Calculated properties

According to r²SCAN, BaCaGe (P4/nmm) has an electron effective mass m* of 0.18 m_e.